DFT results

compound, system, functional, remark, minimum recoil energy for ejection [eV], ratio of threshold recoil energy to frozen-atom removal energy
"(100) silicon substrate, originally bare with buckled dimers in a p(2×2) pattern, that has taken up 5.1 × 10¹⁴ Cl atoms cm⁻²", "recoil ejection of Cl from the surface, 1.18 nm² slab at 0 K, outermost Cl launched along the outward normal, 1 bond to substrate Si", r2SCAN molecular dynamics, this method missed its lab check on differences between elements' cohesive energies, 5.10, 1.25
"monolayer of MoS2, with one top S in 16 missing", "recoil ejection of S from the surface, kick along the outward normal to the S atom, which has 3 S-Mo bonds to the surface and is outermost, 1.40 nm² cell at 0 K", r2SCAN molecular dynamics, not checked against measurements, 6.43, 1.06
β-Si3N4(0001) with 6.0 F and 6.0 NH per nm², "recoil ejection of H from the surface, kick along the outward normal to the H atom, which has 1 H-N bond to the surface and lies 0.45 Å below the highest atom, 1.50 nm² cell at 0 K", r2SCAN molecular dynamics, not checked against measurements, 5.31, 1.06